- Ruddlesden-Popper strontium orthotitanate, +4.5% uniaxial strain parallel to [110]: GGA-PBEsol (remark: doubtful) CBM effective mass 0.62 mₑ
- orthorhombic PSF₃ (thiophosphoryl trifluoride) in #31: SevenNet-0+D3(BJ) (machine-learned potential) (remark: doubtful: it relaxed to a cell whose proportions differ from the given one's by over 8%) Hill-averaged shear modulus GH 5.93 GPa, VRH-averaged elastic modulus E 14.18 GPa, Poisson's ratio νH in the Hill approximation 0.197
- Rb2NaBi in P63/mmc: DFT-LDA calculated band gap 0.0 eV
- cubic Ba₂PbTiO₆ in #225, (001) plane strained biaxially by +3%, remaining dimensions unchanged: GGA-PBEsol E_strained − E_unstrained 24.09 meV atom⁻¹, mean in-plane stress σ∥ (positive = tensile) 8.844 GPa
- monoclinic Mg₂AgAu₃Zn₁₀ in #8: HSE ΔEf -0.2 eV per atom
- C2GeSi in R3m: mTASK DOS within ~0.2 eV of EF 0.184 states/eV per atom
- tetragonal CuBiS₂ in #122: r²SCAN (remark: doubtful) c-axis length 11.29 Å
- tetragonal Ba₂CoLiN in #123, keeping the Ba₂CoAgN lattice: BEEF-vdW calculated band gap 0.0 eV